{"compound": "transition state in the aqueous cleavage of the Zr-O bond of Zr(OH)3-OZr(OH)3 (a cluster model of ZrO2) by water (helped by NH3)", "system": "3 further explicit waters, etchant at 1 mol/L, hydrolysis; at this point: Zr-O breaks", "method": "ωB97M-V/SMD//B3LYP-D4", "Zr-O Wiberg bond order (bond to the leaving group)": 0.06, "intrinsic atomic orbital charge on the central Zr [e]": 1.77, "intrinsic atomic orbital charge on the leaving O [e]": -0.88}
{"compound": "first transition structure for H3O⁺-assisted scission of the Zr-O bond of Zr(OH)2F-OZr(OH)3, a molecular model of ZrO2, by HF in water", "system": "3 further explicit waters, etchant at 1 mol/L, its parts already together, a path on which the metal first binds the new group; at this point: Zr-F forms", "method": "ωB97M-V/SMD//B3LYP-D4", "Zr-O Wiberg bond order (bond to the leaving group)": 0.81, "intrinsic atomic orbital charge on the central Zr [e]": 1.83, "intrinsic atomic orbital charge on the leaving O [e]": -0.80, "Zr-F Wiberg bond order (forming bond)": 0.07}
{"compound": "second transition state in the aqueous cleavage of the Zr-O bond of Zr(OH)3-OSi(OH)3 (a cluster model of a silicate of Zr) by H3PO4", "system": "3 further explicit waters, etchant at 1 mol/L, a path on which the metal first binds the new group; at this point: 2 H transfers", "method": "ωB97M-V/SMD//B3LYP-D4", "Zr-O Wiberg bond order (bond to the leaving group)": 0.38, "intrinsic atomic orbital charge on the central Zr [e]": 1.73, "intrinsic atomic orbital charge on the leaving O [e]": -0.93}
{"compound": "first transition state in the wet etching of ZrO2 by F⁻(aq), modeled as Zr-O bond breaking in the Zr(OH)3-OZr(OH)3 cluster", "system": "3 further explicit waters, etchant at 1 mol/L, a path on which the metal first binds the new group; at this point: Zr-F forms", "method": "ωB97M-V/SMD//B3LYP-D4", "Zr-O Wiberg bond order (bond to the leaving group)": 0.50, "intrinsic atomic orbital charge on the central Zr [e]": 1.77, "intrinsic atomic orbital charge on the leaving O [e]": -0.84, "Zr-F Wiberg bond order (forming bond)": 0.06}